| Crystal | Symmetry | Case | Functional | Surface energy σ [J m-2] |
|---|---|---|---|---|
| Mg2Cu | Fddd | (010) surface, ending in half a plane of Mg2Cu2 over Mg | r²SCAN | 1.16 |
| Na3(HSO4)(SO4) | P21/c | (001) surface, ending in O over Na (out of NaO), O (out of NaO) and SO | r²SCAN | 0.37 |
| (12-32)-oriented Bi3CaO6 surface | R-3 | top layer Bi, then Bi and O | r²SCAN | 0.43 |
| SnGe4Te5 | Immm | (103) surface, ending in GeTe over GeTe and SnTe | r2SCAN+rVV10 | 0.38 |
| (10-11)-oriented N2ScTa surface | P63/mmc | top layer half a plane of Sc, then Ta | r²SCAN | 2.72 |
| (100)-oriented CrS4Y2 surface | Pca21 | top layer S, then 2 S | r²SCAN | 0.99 |
| (01-12)-oriented Ba2La2NiO12Te2 surface | R-3 | top layer LaO, then O | r2SCAN+U | 1.30 |
| (001)-oriented STa6 surface | C2/c | top layer TaS, then Ta | r²SCAN | 1.92 |